Calculations on NbZrN2 (P3m1, no. 156) (shear strain of +1.5% between the [0001] and [1-100] directions) with vdW-DF yield an electronic DOS in a window of about ±0.2 eV centered on the Fermi energy of 0.738 states/eV per atom, a Fermi velocity averaged over the Fermi surface of 2.770 10⁵ m/s, an energy relative to the unstrained structure of 0.384 meV atom⁻¹ and a tangential stress of 0.575 GPa. Calculations on ZrTiPd2Sn2 (P-4m2, no. 115) (6 GPa) with HSE yield a computed direct band gap of 0.808 eV. Calculations on MoTi2N3 (P-3m1, no. 164) with GGA-PBE yield a D_calc of 6.628 g/cm3, a mean nearest-neighbour (NN) spacing of 2.126 Å, a unit-cell parameter a of 2.989 Å and a unit-cell edge length c of 7.568 Å. Calculations on CdZnSSe (Pmm2) (-0.8% uniaxial strain along [001]) with Stillinger-Weber (force field) yield a volume per atom of 23.7 Å³ per atom. Calculations on B2 NiMn (Pm-3m, no. 221) (10 GPa) with rSCAN yield an electronic DOS in a window of about ±0.2 eV centered on the Fermi energy of 0.582 states/eV per atom, a Fermi velocity averaged over the Fermi surface of 4.330 10⁵ m/s, a degree of spin polarisation around EF of -47.05 % and a maximum local spin moment of 3.693 μ_B. Calculations on In2AlPAs2 (Imm2, no. 44) (shear strain of +4.5% between the [010] and [001] directions) with TASK yield a hole eff. mass (directional harmonic avg.) of 0.228 m0. With PET-OMAD-S (machine-learned potential), we obtain for W2O3Se3 (Cmmm, no. 65) (remark: without LO-TO splitting) a highest optical phonon frequency at Γ of 709 1/cm. Calculations on In2ScAlN4 (Pm, no. 6) with LDA (remark: doubtful: it includes the strain energy of another functional's geometry) yield a formation enthalpy of -1.12 eV/atom. With PBE+D4, we obtain for MgZn (P-6m2, no. 187) a lowest ω_opt(Γ) (< 0 if imaginary) of 134.2 1/cm. Calculations on ScCr4P2 (P4_2/mnm, no. 136) with GGA-PBE yield a volume per atom of 12.9 Å³ per atom. With HSE, we obtain for a sheet of HfS2 a computed bandgap of 2.13 eV. With r²SCAN, we obtain for GeSiO4 (Cmmm) (-1.2% uniaxial strain along [100]) a lowest ω_opt(Γ) (< 0 if imaginary) of 191.0 1/cm and a mean clamped-ion dielectric constant of 3.602. With PET-OMAD-S (machine-learned potential), we obtain for FeB-type titanium monosilicide (Pnma, no. 62) (ε_biax = -2.4% in the (100) plane) a volume per atom of 14.1 Å³ per atom. With GW (G0W0 from PBE), we obtain for Y2OTe2 (P-6m2, no. 187) (under uniaxial strain of -2% in the [0001] direction) a computed direct band gap of 1.900 eV. With LDA, we obtain for cubic perovskite caesium cadmium fluoride (Pm-3m, no. 221) a static dielectric constant of 9.7. Calculations on SnSi6C3 (Cm, no. 8) (9 GPa) with GGA-PBEsol yield a unit-cell parameter a of 12.42 Å, a lattice parameter b of 2.789 Å, a unit-cell edge length c of 8.892 Å, a D_calc of 4.172 g/cm3, a mean nearest-neighbour (NN) spacing of 1.897 Å and a shortest C–neighbor distance in the first coordination shell of 1.625 Å.